Calculated properties

* aqueous [TeF6(OH)]⁻, pentagonal bipyramidal, singlet: ωB97M-V/SMD//B3LYP-D4 with no outer waters lowest Te–F Wiberg bond index 0.45, largest Te–F Wiberg bond order 0.53, Wiberg bond order of the Te–hydroxide bond 0.70